r2SCAN+rVV10 gives a surface N atom (bonded to 3 Ta, and to Ta of the adsorbate; 0.2 Å above the adsorbate-free surface's top heavy atom) beside the adsorbed product of the step N-TaCl4* + NH2 → N-TaCl3(NH2)* + Cl (earlier: TaCl5 binds at N-H and loses Cl as HCl) on θ-TaN(0001), with a full layer of NH in the places of the next N (coverage 1.12 per nm²) (remark: an idealized termination; the product may have lower forms) a shortest bond length N-Ta of 2.18 Å, a longest bond length N-Ta of 2.19 Å and a bond length N-Ta (to the adsorbate) of 1.89 Å.
r2SCAN+rVV10 gives an N atom (bonded to 5 Ta of the surface) of reacted NO (split into N (on Ta) and O (on Ta)) on clean Ta(110) surface (coverage 0.81 per nm²) (remark: other products may be lower) a shortest bond length N-Ta (to the surface) of 2.01 Å, a longest bond length N-Ta (to the surface) of 2.41 Å and a height above the adsorbate-free surface's top heavy atom of 0.2 Å.